Y5Te (yttrium telluride), (110) film, around 13 angstroms thick, outermost yttrium swapped out for lutetium by v2-sregTM → electronic density of states near the Fermi level (within about 0.2 eV) 1.395 states/eV per atom
(010)-oriented monoclinic intermetallic MgIn2 surface [Cm, #8], slab thickness = 6.7 Å by r²SCAN → E_vac − EF 3.93 eV
TaTi5C4Si2 [P-3m1], neutral Ti vacancy (site 3 of 3), 48-atom cell by optB88-vdW → electronic density of states near the Fermi level (within about 0.4 eV) 0.347 states/eV per atom
rhombohedral CdK2Cs2AsP [R3m, #160] by GGA-PBEsol (remark: doubtful) → average high-frequency dielectric constant 5.312, n∞ (orientational average) 2.305
(001)-oriented scheelite-type PrAsO4 surface, slab thickness = 11.5 Å by GGA-PBEsol → E_vac − EF 4.62 eV
(11-20)-oriented hexagonal intermetallic HfCuZn surface [P-6m2, #187], slab thickness = 6.4 Å by r²SCAN → nearest-neighbor distance averaged over all atoms 2.553 Å, z_max − z_min of the slab's atomic positions 4.585 Å, minimum atomic pair distance r_min 2.404 Å
Sr4PSbICl [P2/m] by SCAN (remark: doubtful: it includes the strain energy of another functional's geometry) → E_f -1.70 eV per atom
TaMoW2Se8 [Pmm2] by MACE-MPA-0 (machine-learned potential) (remark: doubtful: it includes the strain energy of another functional's geometry) → E_f -0.64 eV per atom
L21 InCu2Ce, Au_Cu, 1/16 substitution by HSE (remark: doubtful: it includes the strain energy of another functional's geometry) → ΔE_sub -0.70 eV
monoclinic Na2TlAs (sodium thallium arsenide) [P21/m, #11], Li_Na (next to 4 As, 5 Na and 3 Tl), 1/24 substitution by PET-OMat-S (machine-learned potential) → ΔE_sub -0.21 eV
monoclinic Bi2ScS4Cl [C2/m, #12] by HISS → calculated VBM–CBM gap 3.00 eV
hexagonal intermetallic Au3Ag3Ga [P63/m, #176] by GGA-PBEsol (remark: without LO-TO splitting) → highest Γ-point phonon frequency 165 cm⁻¹
cubic intermetallic CoNiZn2 [Fm-3m, #225], Pd_Ni, 1/8 substitution by r²SCAN → electronic density of states near the Fermi level (within about 0.4 eV) 0.663 states/eV per atom
hexagonal Li2ZnSi (lithium zinc silicide) [P63/mmc, #194], (0001) slab, slab thickness = 12.2 Å by GGA-PBEsol (remark: doubtful) → E_vac − EF 2.32 eV
monoclinic LiHSe [Cc, #9], Se_i[0], 72-atom supercell, elemental reference states by rev-vdW-DF2 (remark: doubtful: it includes the strain energy of another functional's geometry) → E_f 0.89 eV
cubic intermetallic Co7Ni [Fm-3m, #225] by GGA-PBEsol → net spin moment 1.49 μB/atom
BMg3N3 [P4/mmm, No. 123], Zn replacing B, 1 in every 8 substituted by r²SCAN+rVV10 → ΔE_sub 2.94 eV
monoclinic Sn2In3PdAg2Cu4 [Pm, #6] by r²SCAN (remark: doubtful: a label or description may not fit the structure that was computed) → ΔH_mix relative to Cu4Ag3In3Sn2 (R3m) and Cu4Pd3In3Sn2 (R3m) -1.275 meV/atom
Nb4VIr5 [P4/mmm], (101) surface, 11.2 Å film by LDA (remark: doubtful: it includes the strain energy of another functional's geometry) → surface energy per unit area 3.41 J m⁻²
trigonal Zn3Mg3Se4Te2 [P3m1, #156] by HISS → calculated largest energy gap near the Fermi level 2.278 eV, calculated ε(lowest unoccupied) − ε(highest occupied) 2.278 eV
monoclinic intermetallic Y6CoCu5 [C2/m, #12], Ni_Cu (site 2 of 3), 1/10 substitution by r²SCAN+rVV10 → electronic density of states near the Fermi level (within about 0.4 eV) 0.665 states/eV per atom
Au2AgInSb [P3m1], (11-20) surface, 8.6 Å film by r²SCAN → surface energy per unit area 0.54 J m⁻²
(110)-oriented tetragonal intermetallic Ti4AgAl5 surface [P4/mmm, #123], slab thickness = 4.0 Å by r²SCAN+D3(BJ) → E_vac − EF 3.98 eV
monoclinic LiTbCu2P2 (lithium terbium copper phosphide) [C2/m, #12], Mg_Li, 1/4 substitution by HSE → electronic density of states near the Fermi level (within about 0.4 eV) 0.123 states/eV per atom, spin polarization near EF 23.63 %, total magnetization of the cell 24.34 Bohr magnetons, largest single-site spin moment (m_max) 6.046 Bohr magnetons
tetragonal intermetallic Ta6CrRu [I4/mmm, #139] by r²SCAN → electronic density of states near the Fermi level (within about 0.2 eV) 0.609 states/eV per atom
BaSn5Te6 [C2/m] by GGA-PBEsol → Debye temperature ΘD from the average sound velocity 193.4 K
VPdTe4 (vanadium palladium telluride), sheet by r²SCAN → electronic density of states near the Fermi level (within about 0.4 eV) 0.442 states/eV per atom, spin polarization near EF 17.75 %, largest single-site spin moment (m_max) 1.489 Bohr magnetons
cubic intermetallic VIn4 [Im-3m, #229] by r²SCAN → net spin moment 0.20 μB/atom
half-Heusler SnIrMn by r²SCAN → electronic density of states near the Fermi level (within about 0.4 eV) 0.652 states/eV per atom, spin polarization near EF -30.86 %, G_VRH 32.94 GPa, Young's modulus (Voigt–Reuss–Hill average) 91.08 GPa, C11 174.3 GPa, C12 106.9 GPa
monoclinic Sb2STe2 [P2/m, #10], sheet, N = 2 layers by rev-vdW-DF2 (remark: doubtful: differences from other cells or methods may come from unequal k-meshes, smearings or other settings) → cleavage energy Ecl 0.33 J m⁻²
(10-10)-oriented rhombohedral RbBS2 surface [R-3c, #167], slab thickness = 7.6 Å by HISS+SOC → electron affinity 1.48 eV
monoclinic ScHfTe4 (scandium hafnium telluride) [P2/m, #10] by r²SCAN+SOC → electronic density of states near the Fermi level (within about 0.4 eV) 0.374 states/eV per atom